r²SCAN with spin–orbit coupling predicts that orthorhombic Li(NH3)Cl (lithium chloride monoammoniate) (space group Cmc2_1, no. 36) has a valence-band spin splitting Δv of 2 meV and a conduction band spin-splitting energy of 0.00 meV.